Computed values

vdW-DF3-opt1 gives tetragonal Ga3NbZr4 (I4/mcm) a calculated band gap of 0.00 eV. DFT-PBEsol gives Cu at the Cd position in hexagonal CdBaOSe (P6_3mc) (substituted fraction x = 1/8) a substitution energy of 1.55 eV. hybrid DFT (HSE06) gives Co2IrCu3Al3 (Fmm2) a calculated band gap of 0.00 eV. DFT (r2SCAN) predicts that a neutral vacant Bi site (4-fold site) in tetragonal Bi3Mg4K (P4/mmm) (32-atom supercell, elemental reference states) (remark: doubtful) has a formation energy of 2.43 eV. hybrid DFT (HSE06) gives the (110) face of cubic CuPd2Mg (Fm-3m) (8.6 Å thick) a calculated band gap of 0.00 eV. MACE-MPA-0 (machine-learned potential) predicts that the (10-10) face of trigonal GaRu3Ti2 (P-3m1) (11.1 Å thick) has a surface energy of 2.58 J/m². EV93 predicts that rock-salt BaO has a calculated widest gap near the Fermi level of 2.483 eV and a calculated gap between filled and empty levels of 2.483 eV. Experimentally, it has a band gap of 4.0 eV (rocksalt). HSE12 gives tetragonal Pd4Ca2PAs3 (P-4m2) a density of states within about 0.4 eV of the Fermi level of 0.348 states/eV per atom. DFT (r2SCAN) gives monoclinic RuLaSi2 (P2_1/m) a density of states within about 0.4 eV of the Fermi level of 0.394 states/eV per atom. WC predicts that the (010) face of monoclinic BiOsSe (P2_1/c) (9.6 Å thick) has a work function of 4.52 eV. hybrid DFT (HSE06) gives the (100) face of tetragonal Y3Ge2 (P4/mbm) (3.8 Å thick) a work function of 3.13 eV. hybrid DFT (HSE06) gives W2MoVO8 (Cmmm) a net magnetic moment of 0.25 μB per atom. HSE03 gives Pd3AsSe (C2/m) a density of states within about 0.2 eV of the Fermi level of 0.461 states/eV per atom. SevenNet-0 (machine-learned potential) gives tetragonal GaIn4P5 (I-4m2) a volume of 25.2 Å³ per atom. DFT-PBEsol predicts that tetragonal Mn4TaHf3 (P4/mmm) has an elastic constant C13 of 98.34 GPa, an elastic constant C33 of 327.6 GPa, an elastic constant C44 of 65.15 GPa, a largest spin moment on one atom of 0.620 μB, a Poisson's ratio (Hill average) of 0.303 and a longitudinal speed of sound in a polycrystal of 4.689 km/s. r²SCAN+rVV10 predicts that the (100) face of tetragonal MgC2 (P4_2/mnm) (3.9 Å thick) has an ionization potential of 6.91 eV. DFT-PBEsol predicts that the (110) face of tetragonal NbHf4C2N3 (I4mm) (4.5 Å thick) has a surface energy of 1.85 J/m². DFT (r2SCAN) gives a neutral vacant Sc site in rhombohedral Ni3IrSc2 (R-3m) (calculated in a cell of 24 atoms) a mean outward shift of the defect site's first shell of neighbours of -0.053 Å and a largest shift of a host atom of 0.525 Å. DFT-PBEsol predicts that the (100) surface of Sc4GeS3 (I4/mmm) (5.2 Å film) has a surface energy of 0.74 J/m². r²SCAN+rVV10 gives Si at the Sn position in tetragonal SnNbZr (I4/mmm) (substituted fraction x = 1/10) a density of states within about 0.4 eV of the Fermi level of 0.551 states/eV per atom. hybrid DFT (HSE06) predicts that orthorhombic CdMgCs2SbAs (I2_12_12_1) (remark: doubtful: it includes the strain energy of another functional's geometry) has an energy of mixing from Cs2MgCdAs2 and Cs2MgCdSb2 in the P-4m2 structure of 9.562 meV/atom. hybrid DFT (HSE06) gives the (001) face of tetragonal SiSn (P4_322) (slab thickness 4.5 Å, H-passivated) a distance between the film's outermost nuclei other than H of 3.062 Å and a shortest distance between two atoms other than H of 2.333 Å. hybrid DFT (HSE06) gives the (010) face of orthorhombic InCu2Au3 (Cmmm) (19.4 Å thick) a calculated band gap of 0.00 eV. hybrid DFT (HSE06) predicts that the (010) face of monoclinic HgNaSe (C2/m) (5.4 Å thick) has a calculated smallest direct gap of 2.816 eV.